When Hg2Zn8SeS5Te4 (R3m) is calculated with PBE+D3 (remark: doubtful: it includes the strain energy of another functional's geometry), the alloy formation enthalpy from the R3m parent compounds HgZn$_4$Se$_3$Te$_2$ and HgZn$_4$S$_3$Te$_2$ is 2.729 meV per atom.